First-principles data

| Crystal | Space group | Functional | Remark | Highest-frequency Γ mode without LO–TO splitting [cm-1] |
|---|---|---|---|---|
| tetragonal GaPdRhBa2 | P4/nmm | GGA-PBEsol | without LO-TO splitting | 237 |